DFT results

Calculations on a sheet of WMoSe4 (+2.25% uniaxial strain in its plane, at right angles to a shortest lattice vector) with Stillinger-Weber (force field) yield a strain energy Es of 5.531 meV atom⁻¹ and a uniaxial stress (tension positive) of 2.491 N/m.

With PBE+D3(BJ), we obtain for TiBr4 [C2/c] (+2.4% biaxial strain in the (001) plane) a strain energy Es of 1.608 meV atom⁻¹ and a ⟨σ∥⟩ (tension positive) of 0.444 GPa.

With PET-MAD-S 1.6 (machine-learned potential), we obtain for ordered Si₀.₅Ge₀.₂₅Sn₀.₂₅ [R3m, rhombohedral] (under uniaxial strain of +2.4% in the [1-100] direction) a strain energy Es of 3.844 meV atom⁻¹ and a uniaxial normal stress (compression negative) of 2.157 GPa.

Calculations on WVS2Te2 [P3m1] (+4.5% biaxial strain in the (0001) plane, other dimensions held) with DFT-LDA (remark: doubtful: it includes the strain energy of another functional's geometry) yield a strain energy Es of 62.47 meV atom⁻¹.

Calculations on monoclinic ZrO₂ (+2.25% equibiaxial strain in (001)) with rigid-ion Morse (force field) yield a strain energy Es of 19.46 meV atom⁻¹ and a ⟨σ∥⟩ (tension positive) of 11.51 GPa.

With MS2, we obtain for NiCuAl [P3m1, trigonal] (+3.6% equibiaxial strain in (10-10)) (remark: doubtful: it includes the strain energy of another functional's geometry) a strain energy Es of 21.34 meV atom⁻¹.

Calculations on ordered MgSn₀.₅Si₀.₅N₂ [C2, monoclinic] (+1.2% equibiaxial strain in (001)) with SevenNet-l3i5 (machine-learned potential) yield a strain energy Es of 2.847 meV atom⁻¹ and a ⟨σ∥⟩ (tension positive) of 3.011 GPa.

With rSCAN, we obtain for KTaO3 [Pm-3m] (+1% biaxial strain in the (001) plane) a strain energy Es of 3.693 meV atom⁻¹ and a ⟨σ∥⟩ (tension positive) of 4.905 GPa.

Calculations on ordered In₁.₅Ga₀.₅O₃ [R3, rhombohedral] (+2.4% equibiaxial strain in (0001)) with r2SCAN+D3(BJ) yield a strain energy Es of 15.62 meV atom⁻¹ and a ⟨σ∥⟩ (tension positive) of 8.622 GPa.

Calculations on Mo10Ge3Si3 [Fmm2] (-1.2% uniaxial strain along [100]) with PET-OMat-S (machine-learned potential) yield a strain energy Es of 2.516 meV atom⁻¹ and a uniaxial normal stress (compression negative) of -4.245 GPa.

Calculations on B1 ZnO (-2% equibiaxial strain in (111)) with SevenNet-l3i5 (machine-learned potential) yield a strain energy Es of 7.562 meV atom⁻¹ and a ⟨σ∥⟩ (tension positive) of -6.062 GPa.

With MACE-MPA-0 (machine-learned potential), we obtain for ordered Mg₀.₇₅Zn₀.₂₅O [R3m, rhombohedral] (+2% equibiaxial strain in (0001)) a strain energy Es of 8.347 meV atom⁻¹ and a ⟨σ∥⟩ (tension positive) of 6.559 GPa.

With GGA-PBE, we obtain for ordered Sn₀.₅Si₀.₅O₂ [Cmmm, orthorhombic] (under uniaxial strain of -1% in the [100] direction) a strain energy Es of 1.331 meV atom⁻¹ and a uniaxial normal stress (compression negative) of -3.855 GPa.

Calculations on YPbPS [P4/mmm, tetragonal] (-1.2% equibiaxial strain in (001)) with r²SCAN yield a strain energy Es of 4.787 meV atom⁻¹ and a ⟨σ∥⟩ (tension positive) of -2.624 GPa.

With SevenNet-l3i5 (machine-learned potential), we obtain for MgSnSi₂O₇ [C2, monoclinic] (+2.25% [001]/[010] shear strain) a strain energy Es of 1.716 meV atom⁻¹ and a σ_shear of 2.099 GPa.

Calculations on alpha-cristobalite SiO₂ [P4₁2₁2, tetragonal] ([001] axis strained by -1.5%, remaining dimensions unchanged) with Vashishta (force field) yield a strain energy Es of 0.262 meV atom⁻¹ and a uniaxial normal stress (compression negative) of -0.405 GPa.